Computed values

1. MoAl₁₂ (space group Im3̄, No. 204): r²SCAN+rVV10 bulk modulus K 97 GPa
2. SrTi₂Nb₂O₆ (space group P4/mmm, No. 123): r2SCAN bulk modulus K 196 GPa
3. Ba₄SbCl₅ (space group Immm, No. 71): r2SCAN bulk modulus K 26 GPa
4. Zr₂Ni₃Ge₄ (space group Cmce, No. 64): PBEsol bulk modulus K 165 GPa
5. Pt₄Ag (space group R3̄m, No. 166): r2SCAN bulk modulus K 229 GPa
6. Ca₂CrO₄ (space group Pnma, No. 62): r²SCAN+U bulk modulus K 92 GPa
7. Ba₃Au₄Ga₄ (space group Immm, No. 71): r2SCAN bulk modulus K 55 GPa
8. AuBe₁₅Ge₁₆P₃₂ (space group P4̄, No. 81): r2SCAN bulk modulus K 91 GPa
9. MnVOF₅·4H₂O (space group P2₁, No. 4): r²SCAN+U+rVV10 bulk modulus K 22 GPa
10. UCoAs₂ (space group P4/nmm, No. 129): r2SCAN bulk modulus K 104 GPa
11. Ti₇Nb₈FeC₁₆ (space group P1̄, No. 2): r2SCAN bulk modulus K 278 GPa
12. Al₂ZrO₅ (space group Cmcm, No. 63): r2SCAN bulk modulus K 170 GPa
13. Ba3Mn2O8 (space group R-3m): r²SCAN+rVV10 bulk modulus K 84 GPa
14. Co₇SnSi₁₆ (space group Fm3̄m, No. 225): r2SCAN bulk modulus K 165 GPa
15. La₂Pd₃Ga₂ (space group Cmcm, No. 63): r2SCAN bulk modulus K 93 GPa
16. Er₂Mn₂O₇ (space group Fd3̄m, No. 227): r2SCAN bulk modulus K 221 GPa